DFT results

## amorphous SiO2 with 4.1 OH per nm², I atom (bonded to Hf; I-Hf 2.69 Å; one of 2 alike) of intact adsorbed HfI4, coverage 0.69 per nm²
r²SCAN ΔSCF on r²SCAN+rVV10 geometries results
remark: not checked against measurements; one small patch, and a learned potential made the glass; the surface is metastable, as it has a lower form
core-level I 3d5/2 binding-energy shift (relative to I bonded to Hf in gaseous HfI4): -1.58 eV
initial-state part of the I 3d5/2 shift (relative to I bonded to Hf in gaseous HfI4): -0.96 eV
final-state (screening) part of the I 3d5/2 shift (relative to I bonded to Hf in gaseous HfI4): -0.62 eV

## antipolar orthorhombic (Pbca) ZrO₂ doped with 6.25 cat.% Sc, charge-compensated by oxygen vacancies on 1.56% of the O sites, film constrained in plane to the (111) net of the polar phase, biaxially strained by -2%, own lowest-energy orientation, alloy modeled by one Zr₃₀Sc₂O₆₃ SQS
HSE06 on r²SCAN+rVV10 geometries results
remark: not checked against measurements
energy relative to the polar Pca21 film: -9.4 meV per formula unit

## ZnMe2 adsorbed on hydroxylated wurtzite ZnO(0001), with 5.6 bridging OH per nm², not dissociated, surface concentration 0.92E14 cm-2
rev-vdW-DF2//r²SCAN+rVV10 results
remark: not checked against measurements; the slab has an unscreened polarization field; at best metastable, as a reacted form is lower in r2SCAN+rVV10; a bond of the surface opens
adsorption energy (negative if bound): -0.64 eV

## bare Mo(110), reaction SiPh(OMe)3 → C9H13O3Si* + H* (by C-H scission; SiPh(OMe)3 = trimethoxy(phenyl)silane), 1.12 nm² cell
r²SCAN+rVV10 results
remark: crowded by its periodic images
C-H distance at the transition state (a bond that the reaction breaks): 1.47 Å
lower bound on the transition state's imaginary frequency: 1206 cm-1

## gas-phase reaction SnMe3(NHiPr) → SnMe3 + NHiPr
CCSD(T)//PBE0-D3(BJ) results
remark: not checked against measurements
bond dissociation enthalpy at 298 K: 304.2 kJ/mol

## wurtzite AlN with Zn on 2.08% of the cation sites and O on 2.08% of the anion sites, stress-free, one quasi-random Al47ZnN47O cell
r²SCAN+rVV10 results
static permittivity perpendicular to c (at fixed strain): 7.79
static permittivity along c (at fixed strain): 9.17

## pair of neutral P atoms in vacuum, lowest potential curve found, separated-atom asymptote set to zero
scalar-relativistic r²SCAN results
remark: not checked against measurements
interaction energy (0.4 Å apart): 1108.3 eV
interaction energy (0.45 Å apart): 812.1 eV
interaction energy (0.5 Å apart): 598.5 eV
interaction energy (0.6 Å apart): 343.4 eV
interaction energy (0.7 Å apart): 211.1 eV
interaction energy (0.8 Å apart): 137.0 eV

## amorphous In-Ga mixed oxide with a molar In-to-Ga ratio of 1:1, O atom (neighbours Ga at 1.93 Å (which has 5 O), In at 2.02 Å (5 O), In at 2.13 Å (6 O)), quenched structure 3, no defects, broadening of 1 eV, energy axis shifted so the ZnO peak matches experiment
r²SCAN with a full core hole results
remark: not checked against measurements; a learned potential made the glass
peak cross-section of the O K-edge absorption (1st of 4 peaks): 0.96 Mb
peak cross-section of the O K-edge absorption (2nd of 4 peaks): 0.79 Mb
peak cross-section of the O K-edge absorption (3rd of 4 peaks): 0.72 Mb
peak cross-section of the O K-edge absorption (4th of 4 peaks): 0.46 Mb

## clean copper (111) surface, HfCl4 adsorbed on a full inhibitor layer of HCOOH (bound by HCOOH → CHO2* + ½ H2; 6.7 per nm²), less one molecule per cell,, 1.48 nm² supercell, gas pressure 10 Pa
transition-state theory on rev-vdW-DF2//r²SCAN+rVV10 results
remark: not checked against measurements; with estimated vibrations
log10 of the equilibrium fractional coverage by the intact molecule, ignoring reactions (250 °C): 0.0

## TiI4 adsorbed on bare C54-TiSi2(001), coverage 0.64 per nm², intact
optB88-vdW results
remark: not checked against measurements; partly dissociated, with a bond stretched by over 18%; the thin slab distorts; the surface is metastable, as it has a lower form
adsorption energy (negative if bound): -5.12 eV

## non-crystalline In–Ga–Zn oxide with [In]:[Ga]:[Zn] = 1:2:1, In atom (neighbours O at 2.00, 2.10, 2.16, 2.17 and 2.27 Å; nearest metal Zn at 3.10 Å; 4.78 Å from the defect) at an O vacancy holding one H (charge 0; as H on metal; the missing O was bonded to 1 In and 2 Ga; nearest metals Ga at 1.9 Å, Ga at 1.9 Å, Zn at 3.0 Å, Ga at 3.1 Å and Ga at 3.2 Å)
HSE06 on r²SCAN geometries results
remark: not checked against measurements; a learned potential made the glass; this method's Ga and In couplings were 30 to 70% too small in two measured radicals; the isotropic part lacks core polarization; this form is never the stable one in HSE06
isotropic ¹¹⁵In hyperfine coupling: 264 MHz
principal ¹¹⁵In hyperfine value (smallest in size): 256 MHz
principal ¹¹⁵In hyperfine value (middle in size): 256 MHz
principal ¹¹⁵In hyperfine value (largest in size): 279 MHz

## tungstia (P2₁/c), interstitial Al atom (Alᵢ), using elemental reference phases for the atomic chemical potentials
r²SCAN with HSE06 band edges results
remark: a lower state may be missing; not checked against measurements
formation energy with Fermi level in mid gap: -6.86 eV
most stable charge with Fermi level in mid gap: 3 e

## aqueous-phase scission of the gallium–oxygen bond in Ga(OH)₂(H₂O)-OGa(OH)₂(H₂O) (a molecular model for Ga₂O₃) by the HF₂⁻ ion, pathway with the entering group first bound to the metal, at 1 M etchant with 3 more explicit waters
ωB97M-V/C-PCM//B3LYP-D4 results
remark: this method missed its lab check; rough, as its top isn't a saddle; the metal has fewer neighbors than in many solids, so may react far more easily than its film; the metal may hold too few waters; ωB97M-V's barriers on metals are below measured ones; forms with a further bridge, which can be much lower, were left out
Gibbs energy barrier at 25 °C (largest rise from the reactants or any minimum reached first): 24.5 kJ/mol
log10 of the Eyring rate per bond in s⁻¹ (25 °C, 1 mol/L of etchant): 8.5

## amorphous In-Zn mixed oxide with a molar In-to-Zn ratio of 1:3, O atom (bonded to 1 In and 3 Zn; 3.41 Å from the defect) at interstitial H (charge -1; as a hydroxyl; nearest metals Zn at 2.2 Å, Zn at 2.4 Å, Zn at 2.4 Å, Zn at 2.4 Å and Zn at 2.4 Å)
LAK on r²SCAN geometries results
remark: such values missed their lab check; a learned potential made the glass; it may ionize in a larger cell; metals trap two of the electrons, and in HSE06 such forms are almost never as stable as charge +1
quadrupole coupling C_Q of ¹⁷O: 2.19 MHz

## non-crystalline In–Ga–Zn oxide with [In]:[Ga]:[Zn] = 4:2:3, Ga atom (bonded to 5 O at 1.83 to 2.17 Å), melt-quench model no. 2, without defects
HSE06 on r²SCAN geometries results
remark: such values missed their lab check; a learned potential made the glass
quadrupole coupling C_Q of ⁷¹Ga: 14.9 MHz

## gas-phase dissociative electron attachment e⁻ + Si(NMe2)2 → Si(NMe2) + NMe2⁻
ωB97M-V//ωB97X-D3(BJ) results
remark: not checked against measurements
thermochemical threshold energy at 0 K: 3.13 eV

## slab model of the antipolar orthorhombic Pbca ZrO₂ (010) surface (free-standing, 8 cation layers), pristine surface, indexed using lattice parameters 10.1, 5.3 and 5.1 Å
one-shot HSE06 on r²SCAN+rVV10 orbitals and geometries results
remark: not checked against measurements
surface energy (mean of both faces): 1.54 J/m2
energy relative to the bulk monoclinic (P21/c) phase: 363.2 meV per cation
energy of the crystal that it was cut from relative to the bulk monoclinic (P21/c) phase: 54.5 meV per cation

## sapphire (aluminum(III) oxide), Al-site P (PAl), 1E20 defects/cm3 of charge -2, P relaxes away from the ideal site, no phonon scattering by carriers, direction-averaged
r²SCAN + T-matrix and Boltzmann transport results
remark: this method missed its lab check on dopants that give free carriers; the defect's scattering is probably a little low
lattice thermal conductivity at 200 K: 42.8 W/(m K)
lattice thermal conductivity at 400 K: 20.4 W/(m K)
lattice thermal conductivity at 600 K: 14.3 W/(m K)

## B-doped layered hexagonal AlN (16.7% of cation sites, layers held flat), 0% biaxial strain relative to the wurtzite phase's (0001) plane, one Al₄₀B₈N₄₈ SQS cell
HSE06 on r²SCAN+rVV10 geometries results
remark: this method missed its lab check
theoretical band gap (counting any defect levels): 4.41 eV

## the gas-phase reaction SiMe2Cl2 + H2O → SiMeCl2(OH) + CH4
ωB97M-V//PBE0-D3(BJ) results
remark: not checked against measurements; the barrier from the reactants' complex may be much higher
activation enthalpy at 298 K (one step, from separated reactants): 185.6 kJ/mol
Gibbs energy of activation at 298 K and 1 bar (one step, from separated reactants): 230 kJ/mol
Gibbs energy of activation at 500 K and 1 bar (one step, from separated reactants): 262 kJ/mol
Gibbs energy of activation at 700 K and 1 bar (one step, from separated reactants): 294 kJ/mol

## amorphous HfO2 with 6.7 OH per nm², reaction CH3O3S* + H2O → MeSO3H + OH* at a full inhibitor layer of methanesulfonic acid (bound by MeSO3H + OH* → CH3SO3* + H2O; 4.2 per nm²), 1.19 nm² cell, gas at 10 Pa
transition-state theory on ωB97M-V//r²SCAN+rVV10 results
remark: r2SCAN+rVV10 missed its lab check on layers' densities and losses; a higher saddle may lie on the way; an upper limit; one patch of a glass that a learned potential made; the loss may only thin the layer
log10 of the net rate per site in s⁻¹, ignoring competing reactions (150 °C): -19.4
log10 of the net rate per site in s⁻¹, ignoring competing reactions (250 °C): -15.4
log10 of the net rate per site in s⁻¹, ignoring competing reactions (350 °C): -12.8
log10 of the net rate per site in s⁻¹, ignoring competing reactions (450 °C): -10.8

## otherwise bare Si(001)-2×1 with a single-atomic-layer Ge termination, reaction PH2* → PH* + H* (decomposition of an adsorbed fragment; the group's H moves to a surface Ge atom that is two bonds from its site, and its P atom bonds to a surface Ge atom that is two bonds from its site) at the two atoms of one dimer (Ge-PH2 and Ge-H), 2.36 nm² simulation cell
RPBE//r²SCAN+rVV10 results
remark: r2SCAN+rVV10 missed its lab check on barriers; a spin crossing wasn't calculated; a state with two lone dangling bonds may have a lower, spin-polarized form
activation barrier: 1.36 eV
reverse barrier: 0.64 eV

## CH₃NCH₂ adsorbed on RhSi(011) (MnP type, b < a < c setting) with Si termination
rev-vdW-DF2 results
remark: this method missed its lab check
adsorption energy (negative if bound): -1.48 eV
formation energy (against CH4(g), NH3(g) and H2(g)): 1.63 eV

## gaseous MoHCl4, name: tetrachlorohydridomolybdenum
ωB97M-V//ωB97X-D3(BJ) results
Mo 4d share of the orbital emptied by vertical ionization: 60 %
Cl 3p share of the orbital emptied by vertical ionization: 37 %
root-mean-square radius of the orbital emptied by vertical ionization: 1.7 Å